First-principles data

Ni9GaB8 (Cmcm), interstitial O; r²SCAN; binding energy of a single interstitial O atom 0.15 eV; relaxation volume Ω_rel of an interstitial oxygen atom 11.2 Å3; total magnetic moment of the cell with one extra O atom relative to the pristine cell 0.00 μ_B
NdPd2As2 (I4/mmm); r²SCAN (remark: 4f moments left out); magnetic moment 0.00 μB/atom
cubic Cu₂CdSn₃S₈ (No. 212); r2SCAN+rVV10; formation energy from the elements -0.54 eV per atom
hexagonal SmAuGe (No. 186); r²SCAN (remark: 4f moments left out); magnetic moment 0.00 μB/atom